{"compound": "orthorhombic K₂Se₃ (010) with a cubic ScB₁₂ (100) overlayer", "method": "r²SCAN+rVV10 with HSE06 band edges", "remark": "this method failed a lab check: a barrier's change between two metals on one substrate", "Schottky barrier to the conduction band [eV]": 0.121, "Schottky barrier to the valence band [eV]": 1.36}